Zn(V0.25Fe0.75)2O4 [Fd-3m], random alloy | r2SCAN+U | mean nearest-neighbor V–O bond distance 2.02 Å | mean nearest-neighbor Fe–O bond distance 2.03 Å
BaRuCrAs2 [I4/mmm], random alloy | DFT-r2SCAN | mean nearest-neighbor Ru–As bond distance 2.43 Å | mean nearest-neighbor Cr–As bond distance 2.52 Å